Computed values

Task: estimate the MGGAC result for C2H4P4 [Cc] (at 3 GPa).
Answer: electron effective mass 0.65 electron masses

Task: estimate the rVV10 result for C6H4Br2O2Se [Pc] (remark: doubtful).
Answer: electron effective mass 0.86 electron masses

Q: What does DFT (LDA) give for In2HfCl6 [P-3m1]?
A: The electron effective mass is 0.73 electron masses.

Q: What does DFT-PBEsol give for wolframite-type InVO4 [P2/c] (+1.6% biaxial strain in the (001) plane)?
A: The electron effective mass is 1.93 electron masses.

Q: What does DFT-PBEsol give for KSiO2H [Cmcm]?
A: The electron effective mass is 0.94 electron masses.

Task: estimate the HSE06+D3 result for β-acetonitrile (C2H3N) [Cmc21] (at 3 GPa).
Answer: electron effective mass 0.97 electron masses

Q: What does DFT-HSE06 give for cesium hexafluoroiodate(V) (CsIF6) [R-3m] (remark: doubtful)?
A: The electron effective mass is 2.08 electron masses.

Task: estimate the rev-vdW-DF2 result for ordered Mo0.25W0.75S2 [Imm2] (-1% uniaxial strain along [100]) (remark: doubtful).
Answer: electron effective mass 0.56 electron masses

Task: estimate the HSE06+D3 result for C7H5NO5 [P-1] (+1.6% biaxial strain in the (100) plane).
Answer: electron effective mass 3.50 electron masses

Q: What does SG4 give for LiAg2TaSe4 [I-4] (-1.5% uniaxial strain along [100]) (remark: doubtful)?
A: The electron effective mass is 0.77 electron masses.

Task: estimate the DFT-r2SCAN result for RbLiSiF6 [P312].
Answer: electron effective mass 0.64 electron masses

Task: estimate the DFT-PBEsol result for ZrMnO4 [P2_1/c] (at 1.5 GPa) (remark: doubtful).
Answer: electron effective mass 0.65 electron masses

Q: What does rMS-RPBEl give for CoZrO3 [R-3]?
A: The electron effective mass is 2.84 electron masses.

Task: estimate the DFT-r2SCAN result for K3NaNb4O12 [Im-3m] (-3.6% biaxial strain in the (111) plane, other dimensions held) (remark: doubtful: the result may have an error that comes from the set-up or the analysis).
Answer: electron effective mass 0.40 electron masses

Task: estimate the DFT-PBEsol result for ordered Mg0.25Cd0.75Te [R3m].
Answer: electron effective mass 0.08 electron masses

Task: estimate the rVV10 result for C24H16 [P2_1] (at 4 GPa).
Answer: electron effective mass 1.72 electron masses

Q: What does rVV10 give for CO2 [R-3c] (at 1 GPa)?
A: The electron effective mass is 0.71 electron masses.

Q: What does DFT-PBEsol give for Au2CdSiS4 [Pmn21]?
A: The electron effective mass is 0.44 electron masses.

Q: What does DFT (LDA) give for PbSnS2 [Amm2] (-0.5% biaxial strain in the (001) plane) (remark: doubtful: the gap is so narrow that the bands may be inverted)?
A: The electron effective mass is 0.20 electron masses.

Q: What does DFT-PBEsol give for Mg5ZnSTe5 [P3m1]?
A: The electron effective mass is 0.17 electron masses.

Q: What does DFT (LDA) give for orthorhombic GeS [Pnma] (+5.4% shear strain between [100] and [010]) (remark: doubtful)?
A: The electron effective mass is 0.37 electron masses.

Q: What does TASK give for LaBiAl2O6 [P4/mmm] (remark: doubtful)?
A: The electron effective mass is 0.61 electron masses.

Q: What does DFT-PBEsol give for Na2InBS4 [I-4]?
A: The electron effective mass is 0.31 electron masses.

Q: What does PBEsol+D3(BJ) give for Li2CdSiS3Te [Cm]?
A: The electron effective mass is 0.24 electron masses.